| crystal | case | theory | remark | result |
|---|---|---|---|---|
| Si(100)-2×1 with both atoms of every dimer capped by a single H | reaction Si-H* + AlCl3 → Si-AlCl2* + HCl (ligand exchange on a hydrogen-ended surface), 1.18 nm² cell | transition-state theory on RPBE//r²SCAN+rVV10 | not checked against measurements; the products lie above the transition state | log10 of the rate of crossing the barrier in s⁻¹ (from the gas at 1 Torr, per free site, 100 °C) -18.5; log10 of the rate of crossing the barrier in s⁻¹ (from the gas at 1 Torr, per free site, 200 °C) -14.1; log10 of the rate of crossing the barrier in s⁻¹ (from the gas at 1 Torr, per free site, 300 °C) -11.3; log10 of the rate of crossing the barrier in s⁻¹ (from the gas at 1 Torr, per free site, 400 °C) -9.3 |
| an intermediate of the gas-phase ligand exchange NbBr5 + AlH3 → NbHBr4 + AlH2Br | singlet, with both the old and the new bonds | r²SCAN-D4//ωB97X-D3(BJ) | not checked against measurements | enthalpy at 298 K relative to the separated reactants -128.8 kJ/mol |